DFT results

According to DFT (r2SCAN), W on Zn's site with added H near the interface of amorphous Al2O3 on amorphous InGaZn4O7 (0.0 Å into the amorphous Al2O3 from interface 1) (remark: one site in one model; one charge is only metastable; the glass itself may hold the carrier; the passivant doesn't stay bonded at the defect; its depth differs with its charge; the same calculation in HSE06 missed its lab check) has a trap energy E_T − E_V for the +4/+3 transition, with respect to the a-InGaZn4O7 valence band of 1.33 eV.